{"compound": "(100)-oriented intermetallic SrPtGa3 surface", "space_group": "I4mm, No. 107", "system": "13.1 Å film", "method": "r2SCAN", "nearest-neighbor distance averaged over all atoms [Å]": 2.669, "slab thickness between the outermost nuclei [Å]": 11.34, "minimum nearest-neighbour distance [Å]": 2.496}
{"compound": "InGa2AlAs4 (indium gallium aluminum arsenide)", "space_group": "Pmm2, No. 25", "system": "Cd_In defect, 1 in 4", "method": "GAM", "remark": "doubtful", "total magnetic moment per cell [Bohr magnetons]": 0.332, "maximum local spin moment [Bohr magnetons]": 0.037}
{"compound": "intermetallic Pd2Sn3", "space_group": "P6_3/mmc, No. 194", "system": "In_Pd defect, 1 in 12", "method": "PET-MAD-S 1.6 (machine-learned potential)", "energy of substitution [eV]": 1.13}
{"compound": "Cs2NpBr6 (cesium neptunium bromide)", "space_group": "Fm-3m, No. 225", "system": "(111) face, 12.7 Å film", "method": "PBEsol+SOC", "surface energy [J m⁻²]": 0.06}
{"compound": "intermetallic Au3Cu7", "space_group": "C2/m, No. 12", "method": "PBEsol", "softest optical mode frequency at q = 0 (negative if unstable) [cm^-1]": 67.19}
{"compound": "(110)-oriented MgO6Si2Zn surface", "space_group": "C2/c, No. 15", "system": "12.9 Å film", "method": "r2SCAN-L", "ionization energy [eV]": 6.85}
{"compound": "As2In5N2Sb", "space_group": "Cm, No. 8", "method": "r2SCAN+rVV10", "D(E) averaged from about 0.2 eV below to about 0.2 eV above EF [states/eV per atom]": 0.096}
{"compound": "intermetallic PuIn", "space_group": "P4/mmm, No. 123", "method": "LDA", "atomic volume [Å³/atom]": 22.7}
{"compound": "(11-20)-oriented intermetallic YScCu2Ga2 surface", "space_group": "P-3m1, No. 164", "system": "8.5 Å film", "method": "r2SCAN", "nearest-neighbor distance averaged over all atoms [Å]": 2.590, "slab thickness between the outermost nuclei [Å]": 6.539, "minimum nearest-neighbour distance [Å]": 2.435}
{"compound": "CdSTe2Zn2", "space_group": "C222, No. 21", "system": "Te_Cd^× defect, 24-atom cell", "method": "PBEsol", "D(E) averaged from about 0.4 eV below to about 0.4 eV above EF [states/eV per atom]": 0.110}
{"compound": "Mg2CuPt11Ga2", "space_group": "Cm", "system": "far pair", "method": "r2SCAN-L", "D(E) averaged from about 0.4 eV below to about 0.4 eV above EF [states/eV per atom]": 0.659}
{"compound": "(010)-oriented intermetallic Ca2Zn3Al surface", "space_group": "Cm, No. 8", "system": "6.7 Å film", "method": "LDA", "remark": "doubtful: it includes the strain energy of another functional's geometry", "surface energy [J m⁻²]": 1.13}
{"compound": "(010)-oriented GeLa6S2Te3 surface", "space_group": "C2/m, No. 12", "system": "19.3 Å film", "method": "r2SCAN", "D(E) averaged from about 0.2 eV below to about 0.2 eV above EF [states/eV per atom]": 0.489}
{"compound": "Ag2CdS4Si", "space_group": "Pmn2_1, No. 31", "system": "Tl_Cd defect, 1 in 4", "method": "r2SCAN", "unit-cell edge length a [Å]": 7.791, "unit-cell parameter b [Å]": 6.999, "lattice parameter c [Å]": 6.638, "average distance from the impurity site to the 4 nearest atoms [Å]": 2.802, "atomic volume change ΔΩ/Ω0 [%]": 1.700}
{"compound": "LaRhSi2 (lanthanum rhodium silicide)", "space_group": "Cmcm, No. 63", "system": "(001) face, 6.3 Å film", "method": "HSE06", "remark": "doubtful: it includes the strain energy of another functional's geometry", "surface energy [J m⁻²]": 1.33}
{"compound": "(100)-oriented intermetallic Ir2Pt surface", "space_group": "I4/mmm, No. 139", "system": "8.2 Å film", "method": "HSEsol+SOC", "workfunction [eV]": 5.25}